Calculated properties

Within BEEF-vdW, Ba3Ni2O5 (Cmmm, No. 65) (remark: doubtful: it includes the strain energy of another functional's geometry) is found to have a formation energy per atom of -1.9 eV/atom. Within r2SCAN meta-GGA, AsCsNaRb (P6_3mc, No. 186) is found to have a V/N of 38 Å3/atom. Within HSE06 hybrid DFT, BiNaSTe (R3m, No. 160) is found to have a theoretical min. direct gap of 2.124 eV. Within rev-vdW-DF2, ordered In0.25Al0.75P0.75Sb0.25 (Pmm2, No. 25) (+2% axial strain in the [001] direction) is found to have a theoretical min. direct gap of 0.865 eV. Within DFT (PBEsol), AlAuBaH6 (F-43m, No. 216) is found to have a formation energy per atom of -0.2 eV/atom. Ge2Pt2Zn (P-3m1, No. 164) was studied in r2SCAN+D3(BJ), where its density of states within about 0.2 eV of the Fermi energy equals 0.387 states/eV per atom. Within r2SCAN+D3(BJ), BiS4Sb (P1, No. 1) is found to have a lattice parameter along the a axis of 3.965 Å, a cell length b of 8.037 Å, a c of 9.517 Å, a volumetric mass density of 5.334 g cm⁻³ and an average nearest-neighbor distance ⟨dNN⟩ of 2.380 Å. Within MACE-MPA-0+D3(BJ) (machine-learned potential), C3H3BrN2Se3 (P2_1/m, No. 11) (remark: doubtful: it relaxed to a cell whose proportions differ from the given one's by over 8%) is found to have a Voigt–Reuss–Hill shear modulus of 4.93 GPa, an isotropic Young's modulus in the Voigt–Reuss–Hill (VRH) scheme of 13.11 GPa and a ν_VRH of 0.330. Within r2SCAN meta-GGA, Al3AsGa4P6 (R3m, No. 160) (biaxial ε∥ = -0.5%, (10-10) plane) is found to have a direction-averaged hole mass mh (harmonic mean) of 0.356 m_e, a total energy per atom referenced to zero strain of 0.644 meV per atom and an average in-plane stress (σxx + σyy)/2 (tensile > 0) of -0.934 GPa. Within r2SCAN+D3(BJ), C8H20AsLiO4 (C2/c) (at 9 GPa) is found to have a wavenumber of the lowest-lying optical phonon at the Brillouin zone centre (negative if imaginary) of 44.52 cm⁻¹. HfRu5Si4 (P4/mmm, No. 123) was studied in HISS, where its V/N equals 13 Å3/atom. Within DFT-LDA, Au3Ta (P-6m2, No. 187) is found to have a theoretical E_gap of 0.0 eV.